* VMoW2Te8 [Pmm2], W-site Nb (Nb(W)) (site 1 of 2), 1 in 4: r²SCAN mean density of states in a window of roughly ±0.4 eV centred on E_F 0.305 states/eV per atom, electron spin polarization in an energy window around E_F -23.96 %, total spin moment m_s of the cell 2.949 μ_B, largest local spin magnetic moment μ_spin 1.422 μ_B
* Sn4CuCo2 [R-3m], (0001)-oriented surface, 8.7 Å film: HSE03 theoretical bandgap 0.00 eV
* Sr2AuCu3Sn4 [P-4m2], neutral Sr vacancy, 30-atom cell: optPBE-vdW mean density of states in a window of roughly ±0.4 eV centred on E_F 0.447 states/eV per atom
* BiNi2SbO8 [Imm2]: GGA-PBEsol mean density of states in a window of roughly ±0.4 eV centred on E_F 0.303 states/eV per atom, electron spin polarization in an energy window around E_F -21.74 %, largest local spin magnetic moment μ_spin 0.787 μ_B, NiBiO4–NiSbO4 mixing energy (I41md endmembers as reference) 6.193 meV atom⁻¹
* Ga8P5As3 [P3m1], Ga-site Ge (Ge(Ga)) (site 2 of 8), 1 in 24: OFR2 (remark: doubtful) total spin moment m_s of the cell 0.250 μ_B, largest local spin magnetic moment μ_spin 0.039 μ_B
* BiZrHf [Pnma], (0 0 1)-oriented surface, 14.2 Å film: HISS+SOC theoretical bandgap 0.00 eV
* AuSbTe2 [Cmmm], neutral Au self-interstitial (Au(i)), 32-atom cell, from the pure elements: r²SCAN defect formation enthalpy ΔH_f 1.36 eV
* In2AlGaMg2O8 [Cm]: GGA-PBEsol strong-absorption onset (α = 10 μm⁻¹) 3.673 eV, reflectivity at 589 nm 12.78 %, refractive index at 589 nm 2.113, extinction coefficient k at 589 nm 0.014, refractive index at 193 nm 2.154, extinction coefficient k at 193 nm 0.542
* LiNbO2 [P63/mmc], Ca substituting for Li, 1 in 8: HSE theoretical largest energy gap near the Fermi level 2.298 eV, theoretical HOMO-LUMO energy gap ΔE_HL 0.000 eV
* ZnNiIrBa [R3m]: r2SCAN+rVV10 mean density of states in a window of roughly ±0.4 eV centred on E_F 0.595 states/eV per atom
* SrIrZn2 [R3m]: GGA-PBEsol (remark: doubtful) mean density of states in a window of roughly ±0.4 eV centred on E_F 0.456 states/eV per atom
* Nb2TiGe2 [P4/mbm], (1 0 0)-oriented surface, 13.5 Å film: r²SCAN WF 4.07 eV
* gadolinium sesquioxide (Gd2O3), (11-20) film, about 7 Å thick: GGA-PBEsol magnetic moment per atom 2.80 Bohr magnetons per atom
* Pt3Mn [P6_3/mmc]: r²SCAN mean density of states in a window of roughly ±0.2 eV centred on E_F 0.775 states/eV per atom, electron spin polarization in an energy window around E_F 8.92 %, largest local spin magnetic moment μ_spin 4.150 μ_B [observed: Pt3Mn (Cu3Au type, Pm-3m): ordered moment = 3.64 μB (for Mn, ordered state)]
* Rh4IrNb5 [P4/mmm], (1 0 1)-oriented surface, 5.6 Å film: EV93 mean density of states in a window of roughly ±0.2 eV centred on E_F 1.056 states/eV per atom
* AlCo3Sc2 [R-3m], Al-site Si (Si(Al)), 1 in 4: HSE (remark: doubtful: it includes the strain energy of another functional's geometry) ΔE_sub -1.21 eV
* Hg6S2Se3Te [P-4m2], neutral Hg vacancy (V(Hg)) (site 2 of 3), 24-atom cell, from the pure elements: r²SCAN defect formation enthalpy ΔH_f 0.88 eV
* cobaltic chloride (CoCl3), neutral Cl-on-Co antisite defect (Cl(Co)) in a sheet, 32-atom cell, Cl-rich: SevenNet-0+D3(BJ) (machine-learned potential) (remark: doubtful) defect formation enthalpy ΔH_f 0.93 eV
* vanadium aluminium carbide (V2AlC) [R3m], (11-20)-oriented surface, 4.3 Å film: r2SCAN+D3(BJ)-ATM surface formation energy 3.05 J/m²
* NiMn2Cr [P4/mmm], (1 1 0)-oriented surface, 6.1 Å film: r²SCAN (remark: doubtful) mean density of states in a window of roughly ±0.2 eV centred on E_F 0.552 states/eV per atom, electron spin polarization in an energy window around E_F -33.16 %, largest local spin magnetic moment μ_spin 3.574 μ_B
* GdO2 [C2/m], (0 1 0)-oriented surface, 7.8 Å film: r²SCAN largest local spin magnetic moment μ_spin 6.904 μ_B
* famatinite-type Cu3AsSe4, Cu-site Sc (Sc(Cu)) (site 1 of 2), 1 in 12: LDA mean density of states in a window of roughly ±0.4 eV centred on E_F 0.439 states/eV per atom
* MnTaTi2 [P4/mmm], (1 1 0)-oriented surface, 16.8 Å film: MACE-MPA-0 (machine-learned potential) surface formation energy 1.95 J/m²
* anhydrous magnesium sulfate (MgSO4) [I4_1/amd], (1 0 0)-oriented surface, 9.9 Å film: HSE ionisation energy 9.08 eV